Simulation summary

| Formula | Symmetry | Case | Theory | Result |
|---|---|---|---|---|
| SrCuSF | P4/nmm | (100) surface, 5.8 Å film | r2SCAN+D4 | surface energy γ 0.88 J/m2 |
| tetragonal Ag1 Ca2 | I4/mcm, No. 140 | - | HSE | DOS within ~0.4 eV of EF 0.621 states/eV per atom |
| hexagonal Al3 Ir1 | P6_3/mmc, No. 194 | Co-for-Ir substitution, x_Co = 25% | r²SCAN | DOS within ~0.4 eV of EF 0.200 states/eV per atom |
| tetragonal Al5 Ni3 Pt1 Ru1(110) slab | P4mm, No. 99 | 4.2-Å-thick slab | r²SCAN | surface energy γ 1.84 J/m2 |
| rhombohedral Br1 F1 I1 La1 | R3m, No. 160 | S-for-I substitution, substituted fraction x = 1/7 | LDA | total magnetic moment per cell 0.985 Bohr magnetons; highest spin moment of any atom 0.478 Bohr magnetons |
| triclinic Cu5 Rh2 | P-1, No. 2 | - | LDA | DOS within ~0.4 eV of EF 0.975 states/eV per atom |
| trigonal Al6 Cu3 Rh1 | P3m1, No. 156 | Sn-for-Al substitution (site 1 of 6), substituted fraction x = 1/18 | r2SCAN+SOC | DOS within ~0.4 eV of EF 0.199 states/eV per atom |
| orthorhombic O2 Pb1(001) slab | Pnma, No. 62 | 11.3-Å-thick slab | LDA | computed lowest direct bandgap 0.234 eV |
| VWGe4 | C2/m | (110) surface, 12.2 Å film | PET-MAD-S 1.6 (machine-learned potential) | surface energy γ 1.59 J/m2 |
| trigonal Al3 Cu2 | P-3m1, No. 164 | - | HSE | DOS within ~0.4 eV of EF 0.208 states/eV per atom |
| Sr2CaAu4Ga3 | P-4m2 | neutral Sr vacancy, 30-atom cell, from the pure elements | SevenNet-l3i5 (machine-learned potential) | defect formation energy 2.39 eV |
| rhombohedral Hg2 Se3 Te2 Zn3 | R3m, No. 160 | - | HSE12 | computed lowest direct bandgap 0.395 eV |